rhombohedral Hf$_2$PTe$_2$ in R$\bar{3}$m, on the lattice of Hf2PSe2
functional: HSE06+D3(BJ)
calculated band gap: 0.0 eV

Zr2InN in P63/mmc, +0.75% uniaxial strain along [0001]
functional: HSE06 hybrid DFT
volume: 17 Å³/atom

monoclinic Ga$_3$AlS$_4$ in C2
functional: r2SCAN meta-GGA
remark: without LO-TO splitting
top optical phonon: 435 cm-1

monoclinic InKCs$_2$I$_4$ in P2/m
functional: DFT (PBEsol)
bulk modulus: 12 GPa